DFT results

## non-crystalline HfO2 carrying 6.7 OH per nm² of surface, surface O atom (bonded to H and Hf, and to Hf of the adsorbate; 0.1 Å above the adsorbate-free surface's top heavy atom) beside reacted Hf(NEtMe)4 (turned into C12H33HfN4 (with H from the slab, on O)), coverage 0.42 per nm²
HSE06 ΔSCF on r2SCAN+rVV10 geometries results
remark: its lab check passed, but had no case like this; one small patch, and a learned potential made the glass; other products may be lower
core-level O 1s binding energy (from the vacuum level of the adsorbate-free surface, calibrated to one measured line): 536.07 eV
core-level O 1s binding-energy shift (relative to the substrate's own line): 1.72 eV

## α-cristobalite SiO2(101) slab with single (Q3) silanols at a coverage of 4.9 nm⁻², O atom (in a molecule with no bond to the surface; bonded to C and Pd; one of 4 alike) of intact adsorbed Pd(acac)2, coverage 0.61 per nm²
HSE06 ΔSCF on r2SCAN+rVV10 geometries results
remark: its lab check passed, but had no case like this
core-level O 1s binding energy (from the vacuum level of the adsorbate-free surface, calibrated to one measured line): 537.85 eV
core-level O 1s binding-energy shift (relative to the substrate's own line): -0.10 eV